Simulation summary

YCoGa5 in P4/mmm, tetragonal, neutral Co-site vacancy, 28-site supercell by PBE => electronic density of states near the Fermi level (within about 0.4 eV) 0.400 states/eV per atom
CuAl2 in I4/mmm, tetragonal, Pt-for-Cu substitution, sublattice concentration 1/9 by rev-vdW-DF2 => electronic density of states near the Fermi level (within about 0.4 eV) 0.339 states/eV per atom
Ti2ReB2 in P4/mbm, tetragonal by r²SCAN => electronic density of states near the Fermi level (within about 0.4 eV) 0.275 states/eV per atom
Si2CGe in P63mc by RPBE => electronic density of states near the Fermi level (within about 0.4 eV) 0.213 states/eV per atom
AgAl5 in C2/m, monoclinic by LDA => electronic density of states near the Fermi level (within about 0.4 eV) 0.355 states/eV per atom
TaW2MoSe8 in Pmm2, orthorhombic, neutral W-on-Se antisite (site 1 of 4), 24-site supercell by r²SCAN+rVV10 => electronic density of states near the Fermi level (within about 0.4 eV) 0.066 states/eV per atom
Ga7AsSb6 in Cm, monoclinic by PBE (remark: doubtful) => electronic density of states near the Fermi level (within about 0.4 eV) 0.051 states/eV per atom
GeSi4C4Sn in P3m1, trigonal by GFN1-xTB (tight binding) => electronic density of states near the Fermi level (within about 0.4 eV) 0.149 states/eV per atom